Simulation summary

compound & case & theory & remark & result \\
\hline
H interstitial in amorphous In-Ga-Zn-O (In:Ga:Zn = 5:1:6) & average over samples & r2SCAN meta-GGA & a learned potential made the glass; the activation energy is too high, to judge by measurements & long-range migration barrier from the deepest site (charge +1) 1.14 eV \\
gas-phase reaction MoCl5 + H2O → MoCl4(OH) + HCl & - & transition-state theory on ωB97M(2)//PBE0-D3(BJ) & not checked against measurements; the barrier from the reactants' complex may be much higher & log10 of the rate per molecule in s⁻¹ under 100 Pa of the co-reactant (200 °C) 0.6; log10 of the rate per molecule in s⁻¹ under 100 Pa of the co-reactant (300 °C) 1.0; log10 of the rate per molecule in s⁻¹ under 100 Pa of the co-reactant (400 °C) 1.3 \\
low-density amorphous InGaZnO$_4$ (5.53 g/cm³) & nearest metal to an H on metal at an O vacancy holding one H (charge +1) & r2SCAN meta-GGA & such values missed their lab check; a learned potential made the glass; some sites include a lasting rearrangement of the glass & size of the quadrupole coupling C_Q of ⁷¹Ga (highest of 14 sites where that is Ga) 30.2 MHz; scatter (1σ) of the size of the quadrupole coupling C_Q of ⁷¹Ga (over 14 sites where that is Ga) 6.6 MHz; size of the quadrupole coupling C_Q of ⁷¹Ga (mean over the 11 sites where it's bonded to 3 O and 1 H) 17.5 MHz; size of the quadrupole coupling C_Q of ⁷¹Ga (mean over the 3 sites where it's bonded to 4 O and 1 H) 17.4 MHz \\
unsupported orthorhombic GeO$_2$(001) film (α-PbO$_2$ type, Pbcn, 5 cation layers) & bare slab, Miller indices for a 4.3 × 5.3 × 4.8 Å cell & one-shot HSE06 on r²SCAN+rVV10 orbitals and geometries & not checked against measurements; the k-mesh can miss a band edge & ionisation energy (mean of both faces) 9.99 eV; electron affinity (mean of both faces) 5.47 eV; calculated band gap (counting any surface states) 4.52 eV \\
α-cristobalite SiO2(101) with 4.9 single silanols per nm² & etch step (*O)2(*S)SiF + H2O(g) → (*O)2SiF(OH) + *SH (H2O breaking the Si-S back bond; S in place of one of the site's O neighbours), 1.63 nm² cell & r²SCAN+rVV10 & - & zero-point correction to the activation barrier (from the adsorbed state) -0.14 eV; zero-point correction to the transition-state energy (relative to the separated reactants) -0.04 eV; zero-point correction to the adsorption energy before reaction 0.11 eV; zero-point correction to the reaction energy (from the separated reactants to the product) 0.03 eV \\
Si(100)-(2×1) slab fully H-capped at the dimers, one H per dimer atom & etch step (*Si)2SiF2 → the surface without it + SiF2(g) (SiF2 leaving; once the site has reacted with 1 HF), 1.18 nm² slab cell & r²SCAN+rVV10 & - & zero-point correction to the reaction energy (to the separated products) -0.11 eV \\
CH$_2$N adsorbed on the Co/Si-terminated CoSi(100) surface & - & rev-vdW-DF2 & this method missed its lab check & formation energy (against CH4(g), NH3(g) and H2(g)) 1.20 eV \\
hydroxylated m-HfO$_2$($\bar{1}$11) slab with 2.3 singly coordinated and 2.3 bridge-bonded OH groups per nm² of surface & C atom (bonded to 2 H, O and C; one of 3 alike) of intact adsorbed (3-aminopropyl)triethoxysilane, 0.76 nm⁻² coverage & HSE06 ΔSCF on r²SCAN+rVV10 geometries & not checked against measurements; partly dissociated, with a bond stretched by over 18%; a bond of the surface opens & core-level C 1s binding-energy shift (relative to C bonded to 2 H, O and C in gaseous APTES) -0.71 eV \\